Formula; Symmetry; System; Theory; Remark; E_f [eV]
Ga₃Pd₄Ca₂Sb; P4̄m2; neutral missing Ca atom, 30-atom host supercell, chemical potentials taken from the elemental phases; PET-MAD-S 1.6 (machine-learned potential); -; 3.44
Cd₄MgS₃Se₂; P1; neutral missing Se atom (site 2 of 2), 30-atom host supercell, chemical potentials taken from the elemental phases; AM05; doubtful: it includes the strain energy of another functional's geometry; 2.69
WSi₄C₅; R3m; neutral native W interstitial, 40-atom host supercell, chemical potentials taken from the elemental phases; PBEsol; -; 4.38
Ta2W4CN5; P3m1; neutral W vacancy (site 1 of 4), 48-atom cell, from the pure elements; TM; doubtful: it includes the strain energy of another functional's geometry; 1.33
AuCu3-type Tl₃Y; Pm3̄m; neutral antisite Y on the Tl sublattice, 32-atom supercell, Tl-rich conditions; PBEsol; -; 1.05
Ga₃Cu₄ScO₈; P2/m; neutral native Cu interstitial, 32-atom host supercell, chemical potentials taken from the elemental phases; PBEsol; -; 3.32
CdZn3Te4; Pmm2; neutral Te vacancy (next to 2 Cd and 2 Zn), 32-atom cell, from the pure elements; PBEsol; -; 2.27
Sr3Pd3Si; P-1; neutral Si interstitial, 28-atom cell, from the pure elements; PBEsol; -; 0.43
PdTa₂; P4/nmm; neutral interstitial B atom, 24-atom supercell, Ta-rich conditions; PET-OMAD-S (machine-learned potential); -; 0.36
Si₅Ge₃Sn₂; Cm; neutral missing Si atom (site 1 of 5), 30-atom host supercell, chemical potentials taken from the elemental phases; PBEsol; -; 2.15
Os₂YSi₂; I4/mmm; neutral missing Si atom, 25-atom host supercell, chemical potentials taken from the elemental phases; r²SCAN; -; 4.74
Al₃Ni₂Sc; P6₃/mmc; neutral missing Al atom (4-fold site), 48-atom host supercell, chemical potentials taken from the elemental phases; HSE06; doubtful: it includes the strain energy of another functional's geometry; 1.74
Co3C2Se2O10; C2/m; neutral Co-on-Se antisite, 34-atom cell, from the pure elements; r2SCAN+rVV10; -; 1.20
Cu₄LaCa₂Si₄; Immm; neutral missing Cu atom (3-fold site), 33-atom host supercell, chemical potentials taken from the elemental phases; r2SCAN+SOC; doubtful: it includes the strain energy of another functional's geometry; 1.21
In3Ga5As8; R3m; neutral As vacancy (site 6 of 8), 48-atom cell, from the pure elements; LDA; doubtful: it includes the strain energy of another functional's geometry; 3.26
TiNi3Si4; Pm; neutral Ti interstitial, 32-atom cell, from the pure elements; vdW-DF2; doubtful: it includes the strain energy of another functional's geometry; 1.07